r2SCAN predicts that solute W atoms in zirconium nitride ZrN [Fm3̄m, no. 225] (Δμi ≤ 0 and vacancy E_f ≥ 0 as the only bounds on the rich limits, no limits from other compounds) (remark: not checked against measurements) has an equilibrium interstitial diffusion activation energy Q in the Zr-rich limit, measured from its lowest-energy site of 8.77 eV and an equilibrium interstitial diffusion activation energy Q in the N-rich limit, measured from its lowest-energy site of 10.99 eV.
rev-vdW-DF2 gives an adlayer of CH3O on Ru(10-15) (1.35 nm² cell) a WF at 10.3 per nm² of 3.27 eV, an average Bader charge per adsorbate at a coverage of 10.3 nm⁻² of -0.50 e, a WF at 11.1 per nm² of 3.41 eV and an average Bader charge per adsorbate at a coverage of 11.1 nm⁻² of -0.48 e.
LDA gives zinc blende GaN with Zn on 6.25% of the cation sites and Mo on 2.08% of the cation sites (stress-free, one quasi-random Ga44Zn3MoN48 cell) (remark: not checked against measurements) an energy relative to the wurtzite phase of -0.3 meV per formula unit.
r2SCAN gives an O atom (neighbours Zn at 1.87 Å (which has 4 O), In at 2.03 Å (4 O), In at 2.09 Å (4 O); 2.02 Å from the defect) at an O vacancy holding one H (charge 0; as H on metal; the missing O was bonded to 3 In and 1 Zn; nearest metals In at 1.8 Å, Zn at 2.2 Å, In at 2.5 Å, In at 2.7 Å and In at 2.8 Å) in amorphous InGaZnO4 of low density (5.53 g/cm³) (remark: not checked against measurements; a learned potential made the glass; it may ionize in a larger cell; this form is never the stable one in HSE06) a Fermi contact coupling A_iso of ¹⁷O of -33.1 MHz, a ¹⁷O hyperfine principal value (smallest in magnitude) of -22.7 MHz, a principal ¹⁷O hyperfine coupling constant of intermediate magnitude of -23.0 MHz and a ¹⁷O HFC tensor principal value of greatest magnitude of -53.4 MHz.
HSE06 on r²SCAN geometries gives an O atom (bonded to 3 In; 2.64 Å from the defect) at interstitial H (charge -1; as H on metal; nearest metals In at 1.8 Å, In at 2.1 Å, Zn at 2.3 Å, In at 3.2 Å and In at 3.3 Å) in amorphous multicomponent oxide with In, Ga and Zn cations in a mole ratio of 5:1:3 (remark: such values missed their lab check; a learned potential made the glass; usually not the lowest form at this charge; includes a lasting rearrangement of the glass) a ¹⁷O quadrupole coupling C_Q (eQV_zz/h) of 4.73 MHz.
r²SCAN ΔSCF on r²SCAN+rVV10 geometries gives a surface Co atom (bonded to 7 Si, and to Se of the adsorbate; 0.4 Å below the adsorbate-free surface's top heavy atom) beside intact adsorbed H2Se on clean Si-Co-Si trilayer-terminated CoSi₂(111) (adsorbed at an areal density of 0.91/nm²) (remark: its lab check passed, but had no case like this; at best metastable, as a reacted form is lower) a Co 2p3/2 BE shift from the substrate signal of -0.19 eV, a Co 2p3/2 CLS in the initial-state approximation, relative to the substrate peak of -0.01 eV and a relaxation contribution to the Co 2p3/2 chemical shift with respect to the substrate peak of -0.18 eV.
CCSD(T)//ωB97X-D3(BJ) gives the gas-phase dissociative electron attachment e⁻ + MoO2(OH)2 → MoO2(OH)⁻ + OH (remark: not checked against measurements; some of this molecule's thresholds have a large triples correction) a thermochemical onset at 0 K of 2.65 eV.
ωB97X-D3(BJ) gives gaseous Cu(C2H5) an electric dipole moment of 2.28 D.